Simulation summary

## barium platinate (Pbca)
r2SCAN results
modulus of rigidity: 39 GPa
modulus of elasticity: 99 GPa

## F42Mg7PoSi6 (R-3)
r2SCAN results
computed VBM–CBM gap: 6.5 eV

## RbNa2LiSc4O8 (R-3m)
HSE06 results
computed VBM–CBM gap: 5.1 eV

## BaN4ScThZr (P2/m)
r2SCAN results
E_f: -1.6 eV per atom

## AgAlCl6Ni (R3)
r2SCAN results
remark: the magnetic order is undecided
magnetic moment per atom: 0.2 μB per atom

## PbFe6(SO4)4(OH)12 (R-3m)
r2SCAN+U+rVV10 results
cell volume per atom: 10 Å3/atom

## KLi3In4Te8 (P-4)
the study of doping limits (r2SCAN+rVV10, against HSE06's band edges) results
depth of the n-type pinning level below the bottom of the conduction band: 1.30 eV

## Li2CuSiS4 (Pmn21)
r2SCAN results
maximum local magnetic moment: 0.39 μB
μ_0M: 0.00 T
energy by which FM order is favored over the best competing order: -2 meV per magnetic atom